First-principles data

According to optB88-vdW, a Sr-for-Ca substitution in CaPtAs [P-6m2, #187] (12.5% Sr) (remark: doubtful) has a density of states within about 0.4 eV of the Fermi level of 0.456 states/eV per atom.